Calculated properties

At the r2SCAN+rVV10 level, the reaction MoCl5 → MoCl4* + Cl* at a full inhibitor layer of butanethiol (bound by BuSH → C4H9S* + ½ H2; 5.6 per nm²), less one molecule per cell, on clean TiN (100) facet (lateral cell area: 1.78 nm²) (remark: other bonds change too; the inhibitors move aside, over an unknown barrier; the reference layer relaxed to a lower form) shows a Mo–Cl distance of the forming or breaking bond in the activated complex of 3.43 Å and a Cl–Ti distance of the forming or breaking bond in the activated complex of 2.32 Å.
At the r2SCAN+rVV10 level, the reaction MoOCl4 → MoOCl3* + Cl* at a full inhibitor layer of butanethiol (bound by BuSH → C4H9S* + ½ H2; 5.9 per nm²), less one molecule per cell, on bare Mo(110) slab (lateral cell area: 1.54 nm²) (remark: an unconfirmed saddle; the inhibitors move aside, over an unknown barrier) shows a smaller reactive Mo-Cl separation at the transition state of 2.44 Å, a longer reacting Mo-Cl distance at the transition state of 2.85 Å and a transition-state Mo–Mo separation at the reaction centre of 2.84 Å.